Within detailed balance with unit sticking on rev-vdW-DF2, CH3F(ads) on Mo5Si3(110) with Si termination (remark: this method missed its lab check on binding energies) is found to have a desorption rate constant at 200 °C, log10(k/s⁻¹) of 12.3, a desorption rate constant at 300 °C, log10(k/s⁻¹) of 12.4 and a desorption rate constant at 400 °C, log10(k/s⁻¹) of 12.5.
The etch step (*Ge)(*GeCl)(*Si)SiCl + H(g) → Si-H-Ge, with the radical bridging the two atoms whose bond has parted (H• breaking the Si-Ge back bond, from the Si side) on Si0.5Ge0.5(100)-(2×1) with one Cl per dimer atom (A = 1.22 nm² per surface cell) was studied in RPBE//r2SCAN+rVV10 (remark: not checked against measurements; one random arrangement of the alloy; the product isn't quite the equation's), where its reaction energy from the separated reactants to the product, at the best site found equals -0.75 eV.
The nitrogen–fluorine complex (N_O–F_O) in A-La2O3 (charge 0, at a 6-fold site of O and a 4-fold site of O, Cs symmetry, local vibrational mode: the only one) was studied in DFT-r2SCAN (remark: may lie within the host's longitudinal optical band), where its mode kinetic energy fraction on the defect N equals 0.58, its kinetic energy distribution (KED) fraction for the more strongly contributing of 2 O atoms located 3.08 Å from the defect F equals 0.04, its KE(O)/KE(mode) for O at 3.08 Å from defect F (lower ratio of 2 such atoms) equals 0.04 and its vibration angle of the defect's N atom with respect to the c-axis equals 90 deg.
Within vdW-DF2, pyridine adsorbed on clean ZrN(100) (adsorbed without dissociation, 0.73/nm²) is found to have a d_min(N_ads-Zr_surf) of 2.25 Å.
Within G0W0@ωB97X-D3(BJ)//ωB97X-D3(BJ), gaseous HfCl3(OiPr) (name: trichloro(isopropoxo)hafnium) (remark: not checked against measurements) is found to have a binding energy of occupied level 1, counted from the highest, with levels of like energy grouped of 11.4 eV, a binding energy of occupied level 2, counted from the highest, with levels of like energy grouped of 11.7 eV, a binding energy of occupied level 3, counted from the highest, with levels of like energy grouped of 12.1 eV, a binding energy of occupied level 4, counted from the highest, with levels of like energy grouped of 12.3 eV, a binding energy of occupied level 5, counted from the highest, with levels of like energy grouped of 12.6 eV and a binding energy of occupied level 6, counted from the highest, with levels of like energy grouped of 13.0 eV.
Within DFT-HSE06, the hydrogen–lanthanum complex (H_i–La_Hf) in zircon-type HfSiO4 (charge +2, spin 1, about C1 symmetry, nucleus: O with 1 Si at 1.66 Å and 2 Hf at 2.20 to 2.31 Å, 7.76 Å from the atom with the most spin) (remark: the defect's images may have set the spin's place; the sign means little, as η is near 1) is found to have an oxygen-17 quadrupole coupling constant (QCC) of -4.73 MHz and a quadrupole asymmetry parameter of 0.96.
Within r2SCAN+rVV10, Ba,W co-doped antipolar orthorhombic Pbca Hf0.5Zr0.5O2 with 3.12% Ba and 3.12% W on the cation sites (zero stress, one Hf15Zr15BaWO64 special quasirandom structure (SQS)) (remark: not checked against measurements) is found to have an energy difference from the polar Pca2_1 phase, E − E(Pca2_1) of -20.4 meV per formula unit.
a perovskite superlattice with SrTiO3 and CaTiO3 layered parallel to the (110) plane (1 and 3 cation planes in turn, stress-free, space group Pcc2, pseudocubic axes a ≤ b) was studied in PBEsol on r2SCAN+rVV10 geometries (remark: this method missed its lab check), where its electronic dielectric constant along a equals 6.09, its high-frequency relative permittivity ε∞ in the b direction equals 6.09 and its ε∞ along c equals 5.70.
Within DFT-HSE06, Ag on Al's site in α-Al2O3 (space group R-3c) (charge +1, spin 1/2, about C1 symmetry, nucleus: Al with 6 O at 1.82 to 1.99 Å, 2.85 Å from the atom with the most spin) (remark: the isotropic part lacks core polarization) is found to have an isotropic hyperfine parameter a for ²⁷Al of -7.17 MHz and a ²⁷Al anisotropic hyperfine constant b (A∥ = a + 2b) of 0.41 MHz.
Within DLPNO-CCSD(T)/CBS//B3LYP-D4 plus ωB97M-V/SMD solvation, the aqueous reaction SiH3(CH3) + H2O → SiH2(OH)(CH3) + H2 (undissociated molecules at 1 mol/L in pure water, no explicit solvent) (remark: checked against only a few measurements) is found to have a Gibbs free energy of reaction at 25 °C of -64.5 kJ/mol.
The carbon–carbon complex (C_Si–C_Si) in Si (total magnetic moment 1 μB for q = -1 and 0 μB for q = -2) was studied in DFT-HSE06 (remark: the pair isn't bound at some charges; such barriers missed their lab check, and real ones can be far lower), where its height of the crossing point above the initial-state minimum in the configuration coordinate diagram, electron capture at q = -1 equals 0.01 eV, its Marcus-theory energy barrier to electron capture, initial charge -1 equals 0.01 eV and its Marcus barrier for hole capture in charge state -2 equals 1.41 eV.
a metal-ferroelectric-metal stack of (111)-oriented Pca2_1 Hf0.5Zr0.5O2 and Rh(111) electrodes at zero bias (6 cation planes thick, ordered alloy, fcc Rh strained to fit the film, abrupt single-domain model, polarization counted from cubic fluorite, with 1/2 N added for each outermost cation at its top interface, polarized away from the top interface) was studied in PBEsol on r2SCAN+rVV10 geometries (remark: the same calculation in HSE06 missed its lab check), where its electron injection barrier at the electrode from which the polarization points away equals 2.34 eV, its electron barrier height for polarization directed toward the interface equals 1.90 eV, its hole barrier Φh at the interface with negative bound polarization charge equals 1.69 eV and its hole barrier height for polarization directed toward the interface equals 2.12 eV.
The etch step (*N)2(*NH)SiH + HF(g) → (*N)2(*NH)SiF + H2(g) (HF replacing H) on Si-H/NH-terminated β-Si3N4(0001) at 6.0 and 6.0 nm⁻² respectively (1.50 nm² slab model) was studied in HSE06-D3(BJ)//r2SCAN+rVV10, where its lowest unoccupied orbital energy ε_LUMO of the slab relative to E_vac (post-step, any volatile product removed) equals -0.93 eV.
Within RPBE-D3//r2SCAN+rVV10, MoO2Cl2 adsorbed on H-terminated Ge(110), with one H on each top Ge atom (adsorbed without dissociation, 0.74/nm²) (remark: not checked against measurements) is found to have an energy of adsorption, negative when adsorption is favorable of -0.41 eV.
an unsupported (001) nanosheet comprising 6 cationic layers of orthorhombic Pca21-Hf0.5Zr0.5O2 (P along c, Hf/Zr alternating planes, 1×2, +P face capped with 2 OH⁻ and −P face with 2 H⁺, 1×Mg_Hf and 1×V_O per 53 Å² cell, dopants in the topmost cation layer at the H⁺-capped −P face) was studied in one-shot HSE06 on r2SCAN+rVV10 orbitals and geometries (remark: the same calculation in r2SCAN+rVV10 missed its lab check; includes a lasting rearrangement of the host; the doped film is only metastable with the dopants in the middle; includes a rearrangement of a face with the dopants in the middle), where its Mg segregation energy relative to the central layer of the film, negative for favorable segregation equals -0.977 eV per Mg.
Within LAK on r2SCAN geometries, an In atom (bonded to 5 O; 3.10 Å from the defect) at interstitial H (charge -1; as H on metal; nearest metals Ga at 1.7 Å, Ga at 1.8 Å, Ga at 2.6 Å, Zn at 2.7 Å and In at 3.1 Å) in amorphous oxide with a metal composition of In:Ga:Zn = 1:4:1 (remark: such values missed their lab check, which had only other elements; a learned potential made the glass; usually not the lowest form at this charge) is found to have a ¹¹⁵In quadrupolar coupling constant C_Q of 301 MHz.
a shorted capacitor of polar (Pca21) Hf0.5Zr0.5O2 (001) between W(110) electrodes (8 cation planes thick, ordered alloy, bcc W strained to fit the film, abrupt single-domain model, polarization counted from cubic fluorite, with Ta in place of the metal of the electrode's first plane at its top interface, polarized away from the top interface) was studied in RPBE on r2SCAN+rVV10 geometries (remark: not checked against measurements), where its shift of the top interface's electron barrier from the unmodified interface's equals -0.17 eV.
Within DFT-r2SCAN, N on O's site in a stack of amorphous HfO2 and amorphous SiO2 between TiN(001) electrodes with 1.7 more O per nm² (5.0 Å from the electrode's outer plane at interface 1 (with the amorphous HfO2), in the amorphous HfO2, at a site bonded to 4 Hf, 8.6×10¹³ per cm²) (remark: one site in one model; not checked against measurements) is found to have a formation energy with EF at the electrode Fermi level, relative to N2 and O2 molecules of 2.40 eV.
Within harmonic transition-state theory on rev-vdW-DF2, the reaction CH3CHCHN(CH3)CH3* → N(CH3)2* + CH3CHCH* on Ni/Si-terminated NiSi(010) (axes b < a < c) (remark: this method missed its lab check on barriers) is found to have a log10 kf(200 °C) in s⁻¹ of 7.2, a log10 kf(300 °C) in s⁻¹ of 8.5, a log10 kf(400 °C) in s⁻¹ of 9.3, a log10 of the reverse rate constant in s⁻¹ at 300 °C, per site at unit coverages of 2.0 and a log10 of the reactive sticking coefficient at 300 °C of 0.0.
C-doped InAlP2 (P-4m2, 6.25% of Al sites substituted, 6.8×10²⁰ cm⁻³) (ordered alloy host, neutral dopants in a periodic supercell, lattice fixed at undoped r2SCAN values, Cs site, without spin-orbit coupling) was studied in LAK on r2SCAN geometries (remark: not checked against measurements; another form is close in energy, and other methods may prefer it; other states lie between the host-like edges), where its calculated ΔEg on doping (host-like band edges) equals 0.001 eV.
an isolated Bi adatom at the A-type step (square microfacet) of Au(111) was studied in RPBE, where its step-foot site energy referenced to the terrace equals -0.648 eV.
Within rev-vdW-DF2, subsurface interstitial H under the ferromagnetic Ni(111) surface (the most weakly bound atom of an adsorbed layer of 14.7 H atoms/nm² (7 per cell), with the others left on the surface, most stable site 2.15 to 4.3 Å deep) is found to have a H vibrational frequency (lowest of three modes, frozen lattice) of 791 1/cm, a ν_mid(H) (middle of 3 modes, fixed host) of 809 1/cm and a highest of the three H normal-mode frequencies in a rigid host of 825 1/cm.
Within CCSD(T)//ωB97X-D3(BJ), the gas-phase dissociative electron attachment e⁻ + CoCl2(OMe2) → CoCl(OMe2) + Cl⁻ (remark: not checked against measurements) is found to have a thermochemical reaction threshold ΔE(0 K) of 0.29 eV.
Co at a Si site of the [001] Σ5 (310) symmetric tilt grain boundary in C1 (CaF2-type) NiSi2 (Si substitutional site, 1.0 Å off the boundary plane, 1 solute/0.92 nm²) was studied in DFT-r2SCAN (remark: not checked against measurements), where its ΔE_seg from a substitutional site in bulk NiSi2 (negative = attractive) equals 0.40 eV.
Within PBEsol on HSE06 geometries, gallium-site osmium in GaAs (S = 1/2 center, net charge 0, symmetry ~C3v) (remark: sensitive to the k-mesh) is found to have a net unpaired spin on all arsenic atoms combined of 0.33 electrons, a net unpaired spin on all gallium atoms combined of 0.27 electrons and a net unpaired spin on all osmium atoms combined of 0.40 electrons.
Within PBE0-D3(BJ)//ωB97X-D3(BJ), the gas-phase dissociative ionization e⁻ + PMe2(OiPr) → PMe2 + OiPr⁺ (rearranged) + 2 e⁻ (remark: not checked against measurements) is found to have a thermochemical reaction threshold ΔE(0 K) of 9.11 eV.
Within PBEsol on HSE06 geometries, the tungsten–nitrogen complex (W_In–N_O) in InGaZnO4 (space group P2/m) (Ga and Zn ordered in rows, charge +1, spin 1/2, on the In site with 6 O at a mean 2.19 Å and the O site with 1 Ga and 3 In at a mean 2.15 Å, about Cs symmetry, nucleus: O with 1 Zn at 2.02 Å, 1 W at 2.05 Å and 2 In at 2.19 to 2.24 Å, 2.05 Å from the atom with the most spin, mean of 2 alike) (remark: sensitive to the k-mesh) is found to have a ¹⁷O A_iso of -20.6 MHz, an A_dip(¹⁷O) (A∥ = A_iso + 2A_dip) of -3.40 MHz, an oxygen-17 quadrupole coupling constant (QCC) of -1.20 MHz and a Voronoi spin population of the atom of 0.043 electrons.
Within RPBE, the interstitially O-doped asymmetric Σ75 52.2° (3 -4 0)/(2 -11 10) GB of CsCl-type NiAl (141 sites prescreened with a machine-learned potential, this one at rank 128 from the most stable, 0.81 solute atoms per square nanometre) (remark: not checked against measurements; counted from an added atom in the bulk, though it's lower there on a host's site; may depend on the cell's size) is found to have a segregation energy from an interstitial site in bulk NiAl (negative if bound) of -0.12 eV.
Within TASK, H_i close to the Ge(001)–HfO2 boundary (3.8 Å into the amorphous HfO2 from interface 1, the upper (001) face of Ge against HfO2, bonded to 1 O at charge +1, bonded to 3 Hf at charge -1) (remark: one site in one model; a metastable level in HSE06; includes a wider rearrangement of the stack; its rebonding leaves an atom further out short of a bond; the same calculation in HSE06 missed its lab check) is found to have a (0/-1) charge transition level above the Ge VBM of 0.04 eV.
Within r2SCAN+rVV10, a lone W adatom on the Sn-alloyed Cu(111) surface, with Sn in 25% of top-layer sites (remark: not checked against measurements; the adatom is metastable, as it's lower once it enters or rearranges the surface; functionals disagree on its spin; the added element's arrangement is assumed) is found to have a lowest hopping diffusion barrier of 0.493 eV and an Ea for exchange with a surface atom of 0.969 eV.
Within PBE0-D3(BJ)/SMD//B3LYP-D4, the NH3-assisted Ge-Si hydrolysis step in aqueous etching of SiGe (modeled by the GeH2(SiH3)-SiH3 cluster) (1 M etchant, +3 explicit H2O, direct reaction, no adduct formed) (remark: this method missed its lab check; the change with temperature is unreliable; ωB97M-V's barriers for Ge and SiGe are far above those from measured etch rates) is found to have a common logarithm of the transition-state theory (TST) rate per bond per second in 1 molar etchant at 80 °C of -10.8.
Within DFT-PBEsol, the band of the Si-O stretch of OH bonded to Si (the higher in wavenumber of 2 such; 3 modes per cell) at the reacting site before the step O-H* + HfCl4 → O-HfCl3* + HCl on α-quartz SiO2(10-10), vicinal silanol density 7.6 nm⁻² (A_cell = 1.3 nm²) (remark: such values missed their lab check in r2SCAN+rVV10) is found to have an intensity-weighted centroid of the harmonic frequencies of 956 1/cm.